Simulation summary

| Crystal | Case | Method | Remark | Result |
|---|---|---|---|---|
| α-cristobalite SiO2(101) with 4.9 NH2 per nm² | reaction N-H* + GaMe3 → N-GaMe2* + CH4 (first ligand exchange), 1.63 nm² cell | r2SCAN+rVV10 | the surface is metastable, as it has a lower form | pre-reaction HOMO level of the slab relative to E_vac -5.93 eV; vacuum-referenced LUMO level of the slab prior to the reaction -0.50 eV; transition-state shift in the cell's outward dipole with respect to the surface before the reaction step -0.25 e Å |
| unpassivated In0.5Ga0.5As(110) surface | etch step *GaCl2 + HCl(g) → *GaCl2-Cl + H (on 1 As), where Cl is shared with Ga (HCl splitting its H-Cl bond; once the site has reacted with 2 HCl), 1.46 nm² cell | r2SCAN+rVV10 | its k-points omit Γ, so the gap may be too wide; the alloy is an ordered stand-in; the reference surface relaxed to a lower form; the site starts with other ligands than the equation's | E_HOMO (slab, before reaction, vs. vacuum) -5.84 eV; E_LUMO − E_vac of the slab before reaction -4.34 eV |
| 1 ML H on diamond(111), i.e. one H atom per top-layer C atom | etch step (*C)3CH + H(g) → (*C)2CH2 + *C• (H• breaking the C-C back bond), 0.88 nm² cell | r2SCAN+rVV10 | its k-points omit Γ, so the gap may be too wide | E_HOMO (slab, before reaction, vs. vacuum) -3.98 eV; E_LUMO − E_vac of the slab before reaction -0.59 eV |
| pristine (110) facet of AlAs | reaction Te (adatom) + As (top layer) → Te (top layer) + As (adatom) (incorporation of an adatom), 1.36 nm² cell | r2SCAN+rVV10 | its k-points omit Γ, so the gap may be too wide | highest occupied level of the slab (with Te as an adatom, relative to vacuum) -5.63 eV; lowest unoccupied level of the slab (with Te as an adatom, relative to vacuum) -3.97 eV; highest occupied level of the slab (with Te in the top layer, and the As atom that it displaced as an adatom nearby, relative to vacuum) -5.45 eV; lowest unoccupied level of the slab (with Te in the top layer, and the As atom that it displaced as an adatom nearby, relative to vacuum) -3.98 eV |
| otherwise H-covered Si(001)-2×1 | reaction GeCl3* + H* → GeCl2* + HCl(g) (elimination from an adsorbed fragment; the group's Cl leaves with the other site's H) at neighbouring atoms of two dimers in one row (Ge-GeCl3 and Ge-H), 2.36 nm² cell | r2SCAN+rVV10 | its k-points omit Γ, so the gap may be too wide | pre-reaction HOMO level of the slab relative to E_vac -5.71 eV; vacuum-referenced LUMO level of the slab prior to the reaction -3.72 eV |
| amorphous Si3N4 slab bearing 4.3 NH2 and 4.3 NH per square nanometer of surface | etch step (*N)2SiF2 + HF(g) + H2O(g) → (*N)SiF3 + *NH + H2O(g) (HF breaking the Si-N back bond, with H2O as the proton's relay; once the site has reacted with 1 HF), at the Si that starts bonded to F at 1.59, F at 1.60, N at 1.71 and N at 1.73 Å, whose 1.71 Å bond breaks, 1.16 nm² cell | r2SCAN+rVV10 | its edge-sharing tetrahedra may be unusually reactive; one patch of a glass that a learned potential made; one site of one small amorphous model; the surface is metastable, as it has a lower form | E_HOMO of the reacted slab (E_vac = 0, any gas product removed) -4.94 eV; vacuum-referenced energy of the slab's lowest unoccupied state after reaction and desorption of any volatile product -1.05 eV; change in perpendicular dipole moment per cell from the starting surface to the end of the step (positive towards the vacuum, any evolved gas removed) 0.04 e Å |
| clean (110) face of GeO2 in the tetragonal rutile structure | etch step *OH + *OH → *O + H2O(g) (H2O forming from OH and a neighbouring OH; once the site has reacted with 2 HF), 1.07 nm² cell | r2SCAN+rVV10 | sensitive to the slab's thickness; the initial surface may have a lower form | E_HOMO (slab, before reaction, vs. vacuum) -8.17 eV; E_LUMO − E_vac of the slab before reaction -5.83 eV |
| H-capped 4H-SiC(11-20) | reaction NH3(g) + H* → NH2* + H2(g) (exchange with a surface group; the two bonds swap partners) at a surface Si atom, 1.07 nm² cell | r2SCAN+rVV10 | its k-points omit Γ, so the gap may be too wide | pre-reaction HOMO level of the slab relative to E_vac -5.60 eV; vacuum-referenced LUMO level of the slab prior to the reaction -1.64 eV; post-reaction HOMO level of the slab relative to E_vac (any gaseous by-product removed) -5.33 eV |